Calculations on magnesium incorporated on the gallium sublattice in alpha-gallium sesquioxide (space group R$\bar{3}$c, #167) (charge +1) with DFT-HSE06 yield a Mg self-force constant along the softest principal axis of 9.6 eV/Å², an on-site IFC of Mg (intermediate axis) of 13.0 eV/Å² and an on-site IFC of Mg (stiffest axis) of 23.2 eV/Å².